With PBEsol, we obtain for Sn segregant at the coincidence interface between Ir(111) and β-Si3N4(0001) (one solute atom per 1.60 nm², matched at 25:3 surface cells, rotated by 30°, Si3N4 strained by 3.2% and 3.2%) (remark: the same calculation in r2SCAN missed its lab check; an idealized interface, with no sites tried inside the Si3N4; the fracture surfaces are metastable) a solute-induced change in the work of separation per solute atom in the Rice-Wang model, solute on the Ir side after fracture (negative = embrittling) of -0.57 eV.